| Formula | Space group | Theory | Formation energy [eV/atom] |
|---|---|---|---|
| BaFeAlO4 | Pm | r²SCAN+U | -2.8 |